DFT results

At the HSE level, the point defect Cr_i in FeSi-type RuSi (space group P2_13) (remark: this charge state isn't settled) shows a nearest-neighbour Cr–Si distance, charge state +3 of 2.17 Å and a nearest-neighbour Cr–Si distance, charge state +2 of 2.12 Å.
According to DD-RSH-CAM, the point defect Cr_Ge in ordered Ge0.25Si0.75 (space group P-4m2) (an ordered alloy) (remark: this charge state isn't settled) has a nearest-neighbour Cr–Si distance, charge state +1 of 2.48 Å, a Cr off-site displacement, q = +1 of 0.10 Å, a nearest-neighbour Cr–Si distance, charge state 0 of 2.46 Å, a Cr off-site displacement, q = 0 of 0.07 Å, a nearest-neighbour Cr–Si distance, charge state -1 of 2.44 Å and a Cr off-site displacement, q = -1 of 0.08 Å.